{"formula": "orthorhombic Li2SiS3", "sg": "Cmc21, no. 36", "case": "element: Li, temperature: 700, vacancies: 0", "xc": "PET-MAD, by classical dynamics", "remark": "an upper limit", "log₁₀ Dtr of Li in the defect-free crystal at 700 K (uMLIP-MD, value or upper bound) [cm²/s]": -8.05, "log₁₀ σ_ion of Li (value or upper limit, 700 K, perfect crystal, uMLIP-MD) [S/cm]": -3.21}